TiCrNb16 [C2/m] by r²SCAN => mean distance from the Cr site to its 8 nearest neighbours 2.756 Å